Calculated properties

With r2SCAN, we obtain for Sr3U2PuN6 in C2/m a nearest-neighbour bond length d(U–N) of 2.21 Å, a nearest-neighbour bond length d(Pu–N) of 2.48 Å and a nearest-neighbour bond length d(Sr–N) of 2.66 Å.

Calculations on NiRh3Pt in C2/m with r2SCAN yield a Rh–Rh nearest-neighbor distance of 2.58 Å, a Pt–Pt nearest-neighbor distance of 2.62 Å and a nearest-neighbour bond length d(Ni–Rh) of 2.63 Å.

Calculations on orthorhombic Ta$_{3}$FeN in No. 63 with r2SCAN yield a nearest-neighbour bond length d(Ta–N) of 2.16 Å and a nearest-neighbour bond length d(Ta–Fe) of 2.53 Å.

With r2SCAN, we obtain for orthorhombic YPtSn in No. 62 a nearest-neighbour bond length d(Pt–Sn) of 2.68 Å and a nearest-neighbour bond length d(Y–Pt) of 3.03 Å.